With r2SCAN+rVV10, we obtain for Pt5S4 (space group No. 14) a shear modulus μ of 69 GPa and a Young's modulus of elasticity of 182 GPa. Calculations on CuPt-ordered Ga0.5Al0.5As with r²SCAN yield a formation energy of the most stable exchange antisite pair of 0.00 eV. With r²SCAN, we obtain for a (102)-oriented surface of LiBSe2 (space group No. 122) a γ_surf of 0.38 J m-2. With r2SCAN with spin-orbit coupling, ΔSCF, we obtain for rock-salt CaO (space group No. 225) a Bi³⁺ Stokes shift of 0.28 eV. Calculations on NaTc3P2 (space group No. 12) with r²SCAN yield a D_calc of 6.18 g/cm^3, an energy relative to the most stable decomposition products of 96 meV per atom, a cohesive energy of the solid of 4.84 eV atom⁻¹ and a density of states at the Fermi level of 0.47 per eV per atom. Calculations on YGa2 (space group No. 191) with r²SCAN yield an incompressibility of 82 GPa. With r²SCAN, we obtain for CsCuZrSe3 (space group Cmcm) an optical permittivity ε_opt of 8.51. With r2SCAN+rVV10, we obtain for a neutral S vacancy in BaAg2S2 (space group P-3m1) (S-rich) a formation enthalpy of 3.03 eV. With r²SCAN, we obtain for Hf3C2F2 (space group No. 166) (without spin polarization) a D_calc of 10.92 g/cm^3, a cohesive energy of the solid of 7.20 eV atom⁻¹ and a density of states at the Fermi level of 0.175 per eV per atom. With HSE06, we obtain for CaAl4S7 (space group No. 31) a computed smallest valence-to-conduction band separation at the same k-point of 4.53 eV. With r²SCAN, we obtain for Ba2SnGeF12 (space group R-3) (no spin) a ΔHf of -3.37 eV atom⁻¹. With r2SCAN+rVV10, we obtain for kesterite Cu2ZnSiSe4 an incompressibility of 75 GPa.